Simulation summary

At the LDA level, ZrZn3 (Pm-3m) shows a density of states within about 0.2 eV of the Fermi level of 0.637 states/eV per atom and a mean Fermi velocity of 4.324 10⁵ m/s. At the PBE level, MoCrSi2 (#4) (under biaxial strain of -0.8% in the (001) plane) shows a density of states within about 0.2 eV of the Fermi level of 0.686 states/eV per atom and a spin polarisation near the Fermi level of 15.14 %. At the PBE level, Co3PtSi4 (R3) (+2.4% shear strain between [0001] and [1-100]) shows a density of states within about 0.2 eV of the Fermi level of 0.451 states/eV per atom, an energy relative to the unstrained cell of 1.558 meV/atom and a shear stress of 1.753 GPa. At the PBE+D3(BJ) level, AgGaSSe (#156) (in the InGaSSe lattice) shows a density of states within about 0.2 eV of the Fermi level of 0.392 states/eV per atom. According to PBE, PtNiSi2 (#26) (uniaxial strain ε = -4.5% along [001]) has a density of states within about 0.2 eV of the Fermi level of 0.274 states/eV per atom, an energy relative to the unstrained cell of 20.99 meV/atom and a uniaxial stress, positive in tension of -10.74 GPa. According to r2SCAN, Ge5Sn (P3m1) has a density of states within about 0.2 eV of the Fermi level of 0.033 states/eV per atom. At the vdW-DF-C09 level, Ba3Al2Pb2 (#71) shows a density of states within about 0.2 eV of the Fermi level of 0.351 states/eV per atom, a shear modulus (Hill average) of 18.91 GPa, a Young's modulus (Hill average) of 47.86 GPa, a Poisson's ratio (Hill average) of 0.265, a longitudinal speed of sound in a polycrystal of 3.172 km/s and a transverse speed of sound in a polycrystal of 1.793 km/s. According to PBEsol, PdPtZn2 (#123) has a density of states within about 0.2 eV of the Fermi level of 0.322 states/eV per atom and a mean Fermi velocity of 7.844 10⁵ m/s. At the r²SCAN+D3(BJ)-ATM level, TaZrS3Te (P3m1) (on the lattice of TaMoS3Te) shows a density of states within about 0.2 eV of the Fermi level of 0.777 states/eV per atom. At the PBEsol level, an atomically thin sheet of TiSe2 (strained +1% along both in-plane axes) shows a density of states within about 0.2 eV of the Fermi level of 0.291 states/eV per atom, an energy relative to the unstrained cell of 1.639 meV/atom and a mean in-plane stress, positive in tension of 0.722 N/m. According to PBEsol, MnNiP (P-62m) (-0.8% biaxial strain in the (11-20) plane) has a density of states within about 0.2 eV of the Fermi level of 0.621 states/eV per atom, a spin polarisation near the Fermi level of -65.50 %, a largest spin moment on one atom of 2.249 μB, an energy relative to the unstrained cell of 1.603 meV/atom and a mean in-plane stress, positive in tension of -2.615 GPa. At the r²SCAN+D3(BJ) level, Ag2AuSn (P3m1) (+1.5% biaxial strain in the (0001) plane) shows a density of states within about 0.2 eV of the Fermi level of 0.311 states/eV per atom and a mean Fermi velocity of 10.65 10⁵ m/s.